Calculated properties

We ran DFT (PBEsol) on PbAl2S4 (#97) and found that its volume is 22 Å³ per atom.

When Ru2NiAl (#225) (under biaxial strain of +1% in the (001) plane, other dimensions fixed) is calculated with optPBE-vdW, the computed band gap is 0.0 eV.

When Ti3Nb4N7 (#166) is calculated with optB88-vdW, the density of states within about 0.4 eV of the Fermi level is 0.463 states/eV per atom.

We ran r²SCAN0 on BaFeS2O8 (#164) and found that its largest spin moment on one atom is 3.677 μB.